According to PBEsol ΔSCF on r2SCAN+rVV10 geometries, a surface Hf atom (bonded to 6 O, and to N of the adsorbate; 3.0 Å below the adsorbate-free surface's top heavy atom) beside reacted Zr(NMe2)4 (turned into C8H25N4Zr (with H from the slab, on Hf and O)) on amorphous HfO2 bearing 6.7 OH groups per square nanometer (surface coverage 0.84 nm⁻²) (remark: its lab check passed, but had no case like this; one small patch, and a learned potential made the glass; its calibration, in a metal, may not carry over; other products may be lower; less sure for a transition metal in a compound) has an EB(Hf 4f7/2) (adsorbate-free surface E_vac = 0, calibrated to one experimental line) of 20.49 eV.